Computed values

atomic I adsorbed on Ru(0001) precovered with 1.3 dmpd per nm², 1.59 nm² cell, dmpd: 2,4-dimethylpentadienyl | rev-vdW-DF2 (remark: this method missed its lab check on clean surfaces) | chemisorption or physisorption energy (negative if bound): -3.64 eV
ScCp2Cl adsorbed on Al/Sc-terminated Al3Sc(111) precovered with 10.3 H per nm², in-plane cell area 2.03 nm² | rev-vdW-DF2 (remark: this method missed its lab check on clean surfaces) | chemisorption or physisorption energy (negative if bound): -1.15 eV | shift in adsorption energy vs. the clean surface (positive if weaker): 0.25 eV
ZrCp(NMe2)3 adsorbed on fluorinated bixbyite Y2O3(111), with 3.1 bridging F per nm², 0.52 intact molecules per nm² | r²SCAN+rVV10 (remark: not checked against measurements) | E_slab+ads − E_slab − E_ads,free: -2.14 eV
HCOOH on Si(111) terminated by one Cl atom per surface Si atom, 0.87 intact molecules per nm² | HSE06-D3//r²SCAN+rVV10 (remark: not checked against measurements) | E_slab+ads − E_slab − E_ads,free: -0.20 eV